formula & symmetry & case & method & remark & calculated band gap [eV] \\
\hline
rhombohedral Ti6GaC(11-20) slab & R-3 & film thickness 3.9 Å & hybrid DFT (HSE06) & - & 0.00 \\
triclinic NbIr2 & P-1 & - & OFR2 & - & 0.00 \\
orthorhombic Sc8TaSbS4 & Amm2 & - & TPSS & - & 0.00 \\
monoclinic Ta10Nb(001) slab & C2/m & film thickness 21.3 Å & hybrid DFT (HSE06) & - & 0.00 \\
lithium oxide (Li2O) & - & (311)-oriented film, ~14 Å thick, outermost Li replaced by Cu & HSEsol & - & 3.12 \\
tetragonal PdCrO4 & I41md & - & hybrid DFT (HSE06) & doubtful & 0.70 \\
tetragonal HgTlCl(100) slab & P4/nmm & film thickness 8.7 Å & HSE12 & - & 2.02 \\
ReO3-type scandium fluoride & - & - & DD-r²SCANH & - & 12.63 \\
tetragonal UMn4P2 & P42/mnm & - & DFT (LDA) & - & 0.00 \\
orthorhombic InGa4Sb5 & Imm2 & - & DFT (LDA) & - & 0.00 \\
tetragonal Sc4Zr5(110) slab & I4/mmm & film thickness 13.5 Å & hybrid DFT (HSE06) & - & 0.00 \\
hexagonal BaCaS2(11-20) slab & P63/mmc & film thickness 8.3 Å & DFT (LDA) & - & 2.28 \\
rhombohedral Mn2ZnC(11-20) slab & R-3m & film thickness 8.4 Å & HISS & - & 0.00 \\
rhombohedral MgPSe3 & R-3 & two-dimensional crystal, 3L & r²SCAN+D3(BJ) & - & 2.44 \\
hexagonal MnWIr6 & P-6m2 & - & HSEsol & not the ground state & 0.00 \\
rhombohedral WTi2VC4(11-20) slab & R3m & film thickness 7.5 Å & HSE12s & - & 0.00 \\
Au2AgZn & - & (110)-oriented film, ~10 Å thick, outermost Ag replaced by In & HSE03 & - & 0.00 \\
B1 americium phosphide(110) slab & - & film thickness 11.9 Å & hybrid DFT (HSE06) & - & 0.00 \\
BaCoTe2O8 & C2/m & - & HISS & - & 3.29 \\
triclinic Al2PAs & P-1 & - & hybrid DFT (HSE06) & - & 0.00 \\
orthorhombic InGaNSb(100) slab & Pmn21 & film thickness 9.6 Å & hybrid DFT (HSE06) & - & 0.92 \\
tetragonal V4WIr5(110) slab & P4/mmm & film thickness 7.7 Å & hybrid DFT (HSE06) & - & 0.00 \\
monoclinic Nb2Te3(100) slab & C2/m & film thickness 12.4 Å & optB88-vdW & - & 0.00 \\
tetragonal WNi8(001) slab & I4/mmm & film thickness 7.1 Å & MVS & - & 0.00 \\